Within DFT (r2SCAN), wolframite-type scandium niobate is found to have an energy of formation of -3.37 eV/atom.

Within DFT (r2SCAN), Mn7GeN2 (P4/mmm) is found to have an energy of formation of -0.34 eV/atom.